We ran HSEsol on Zn2SiO4 (space group I-42d) and found that its formation energy is -2.22 eV/atom. Experimentally, Zn2SiO4 (R-3) has a formation enthalpy of -1636.7 kJ/mol (298 K).